Computed values

a free-standing (-111) film of 5 cation layers cut from monoclinic (P21/c) ZrO2, 1×2 cell, bare by r²SCAN+rVV10 (remark: not checked against measurements) → mean bond length of O bound to 2 cations (at the surface) 1.98 Å, mean Bader charge of O bound to 2 cations (at the surface) -1.21 e, mean bond length of O bound to 3 cations (at the surface) 2.15 Å, mean Bader charge of O bound to 3 cations (at the surface) -1.34 e, mean bond length of O bound to 4 cations (at the surface) 2.20 Å, mean Bader charge of O bound to 4 cations (at the surface) -1.37 e
vacuum-separated HfO$_2$ (111) slab containing 5 cation layers and constructed from the monoclinic structure (space group P21/c), with 2 adsorbed H$_2$O per face in a 49 Å² surface unit cell by r²SCAN+rVV10 (remark: not checked against measurements) → mean bond length of O bound to 2 cations (at the surface) 2.06 Å, mean Bader charge of O bound to 2 cations (at the surface) -1.31 e, mean bond length of O bound to 3 cations (at the surface) 2.12 Å, mean Bader charge of O bound to 3 cations (at the surface) -1.32 e, mean bond length of O bound to 4 cations (at the surface) 2.19 Å, mean Bader charge of O bound to 4 cations (at the surface) -1.35 e
free-standing (111) slab of polar orthorhombic (Pca21) Hf$_{0.5}$Zr$_{0.5}$O$_2$ with 3 cation layers, polar axis along c, alternating Hf and Zr planes, 1 OH⁻ adsorbed on the positive surface and 1 H⁺ on the negative surface per 45 Å² cell by r²SCAN+rVV10 (remark: not checked against measurements) → mean bond length of O bound to 2 cations (at the polarization's negative face) 2.00 Å, mean Bader charge of O bound to 2 cations (at the polarization's negative face) -1.27 e, mean bond length of O bound to 3 cations (at the polarization's negative face) 2.15 Å, mean Bader charge of O bound to 3 cations (at the polarization's negative face) -1.34 e, mean bond length of O bound to 4 cations (at the polarization's negative face) 2.18 Å, mean Bader charge of O bound to 4 cations (at the polarization's negative face) -1.33 e